Computed values

Compound & Method & Remark & Result \\
\hline
a-(In$_2$O$_3$)$_{0.538}$(MgO)$_{0.308}$(SnO$_2$)$_{0.154}$ & r2SCAN with HSE06's shift & a learned potential made the glass & real part of the refractive index at 633 nm 2.055 \\
amorphous Ti40La34Al26 oxide & r2SCAN with HSE06's shift & a learned potential made the glass & calculated band gap energy by the Tauc method 4.51 eV; real part of the refractive index at 633 nm 2.074 \\
melt-quenched amorphous Si$_{0.95}$Zr$_{0.05}$O$_{x}$N$_{y}$ (N/(N+O) = 0.07) & r2SCAN with HSE06's shift & a learned potential made the glass & calculated band gap energy by the Tauc method 5.58 eV; real part of the refractive index at 633 nm 1.548 \\
a-Ge$_7$Si$_{21}$Te$_{72}$ & r²SCAN & a learned potential made the glass & static dielectric constant ε$_0$ 13.9 \\